Simulation summary

At the transition-state theory on ωB97M-V//r2SCAN+rVV10 level, the reaction Mo(CO)6 → Mo(CO)5* + CO on β-Si3N4(0001) with 6.0 OH and 6.0 NH per nm² (1.50 nm² cell, gas at 10 Pa) (remark: r2SCAN+rVV10 missed its lab check on sticking probabilities; the slab has a lower form) shows an Arrhenius E<sub>a</sub> of the reaction from the adsorbed state at 250 °C of 1.48 eV, a decadic logarithm of the rate coefficient in s⁻¹ for reaction out of the adsorbed state at 250 °C of -1.0, a common logarithm of the rate coefficient for the reverse process (per second) at 250 °C of 7.0 and a log10 of the probability of reaction per gas-surface collision at 250 °C of -12.5. At the transition-state theory on ωB97M-V//r2SCAN+rVV10 level, the reaction O-H* + MoO2Cl2 → O-MoO2Cl* + HCl at a full inhibitor layer of (dimethylamino)trimethylsilane (bound by SiMe3(NMe2) + H* → SiC3H9* + C2H7N; 3.4 per nm²), less one molecule per cell, on a-TiO<sub>2</sub> (4.1 OH/nm²) (1.46 nm² cell, gas at 10 Pa) (remark: not checked against measurements; one patch of a glass that a learned potential made; with estimated vibrations) shows an Arrhenius E<sub>a</sub> of the reaction from the adsorbed state at 400 °C of 0.79 eV, a decadic logarithm of the rate coefficient in s⁻¹ for reaction out of the adsorbed state at 400 °C of 7.3, a common logarithm of the rate coefficient for the reverse process (per second) at 400 °C of 8.4 and a log10 of the probability of reaction per gas-surface collision at 400 °C of -4.6. At the transition-state theory on ωB97M-V//r2SCAN+rVV10 level, the reaction O-H* + Ru(EtCp)2 → O-Ru(EtCp)* + EtCpH (Ru(EtCp)2 = bis(ethylcyclopentadienyl)ruthenium) at a full inhibitor layer of bis(dimethylamino)dimethylsilane (bound by SiMe2(NMe2)2 + H* → SiC4H12N* + C2H7N; 2.1 per nm²), less one molecule per cell, on a-SiO<sub>2</sub> (4.1 OH/nm²) (1.45 nm² cell, gas at 10 Pa) (remark: not checked against measurements; one patch of a glass that a learned potential made; the reference layer relaxed to a lower form; the slab has a lower form; with estimated vibrations) shows an Arrhenius E<sub>a</sub> of the reaction from the adsorbed state at 250 °C of 2.44 eV, a decadic logarithm of the rate coefficient in s⁻¹ for reaction out of the adsorbed state at 250 °C of -12.4, a common logarithm of the rate coefficient for the reverse process (per second) at 250 °C of 6.1, an Arrhenius-form activation energy for release of the gaseous product from the surface at 250 °C of 1.38 eV, a 250 °C desorption rate constant of the gaseous product, as log10(k/s⁻¹) of 4.4 and a log10 of the probability of reaction per gas-surface collision at 250 °C of -22.7. At the transition-state theory on optB88-vdW//r2SCAN+rVV10 level, the reaction MoCp2H2 → C10H11Mo* + H* (by C-H scission; MoCp2H2 = bis(cyclopentadienyl)dihydridomolybdenum) on clean ruthenium (0001) surface (1.01 nm² cell, gas at 10 Pa) (remark: r2SCAN+rVV10 missed its lab check on sticking probabilities; crowded by its periodic images; the adsorbed molecule has a nearly broken bond) shows an Arrhenius E<sub>a</sub> of the reaction from the adsorbed state at 250 °C of 0.82 eV and a decadic logarithm of the rate coefficient in s⁻¹ for reaction out of the adsorbed state at 250 °C of 5.3.